Computed values

According to r²SCAN+SOC, valence-band holes in ScTaO4 in #15 has a Seebeck coefficient at 600 K (doping 1e+18 per cm³) of 769 μV/K, a Seebeck coefficient at 600 K (doping 1e+19 per cm³) of 571 μV/K, a Seebeck coefficient at 600 K (doping 1e+20 per cm³) of 373 μV/K and a Seebeck coefficient at 600 K (doping 1e+21 per cm³) of 181 μV/K.
At the HSE06+SOC level, mobile electrons in Zr2FePdBi2 in #122 shows a Seebeck coefficient at 600 K (doping 1e+18 per cm³) of -629 μV/K, a Seebeck coefficient at 600 K (doping 1e+19 per cm³) of -432 μV/K, a Seebeck coefficient at 600 K (doping 1e+20 per cm³) of -244 μV/K and a Seebeck coefficient at 600 K (doping 1e+21 per cm³) of -107 μV/K.
According to r²SCAN+SOC, mobile electrons in pyrochlore Ca2Sb2O7 (remark: The undoped crystal's own electrons and holes change the coefficient by 10 μV/K or more up to 10¹⁸ per cm³ at 600 K and up to 10¹⁹ at 900 K, and the second set's often at heavier doping and lower temperature too. Those values hang on the gap, and on giving electrons and holes the same relaxation time. r2SCAN usually makes a gap too narrow. HSE06 gives these bands a gap of 1.44 eV) has a Seebeck coefficient at 600 K (doping 1e+18 per cm³) of -392 μV/K, a Seebeck coefficient at 600 K (doping 1e+19 per cm³) of -235 μV/K and a Seebeck coefficient at 600 K (doping 1e+20 per cm³) of -84 μV/K.
According to HSE06+SOC, mobile electrons in C7H5NO5Sr in #2 (remark: The electrons are so heavy that they may hop rather than move in bands, which the calculation assumes) has a Seebeck coefficient at 600 K (doping 1e+18 per cm³) of -762 μV/K, a Seebeck coefficient at 600 K (doping 1e+19 per cm³) of -564 μV/K, a Seebeck coefficient at 600 K (doping 1e+20 per cm³) of -365 μV/K and a Seebeck coefficient at 600 K (doping 1e+21 per cm³) of -162 μV/K.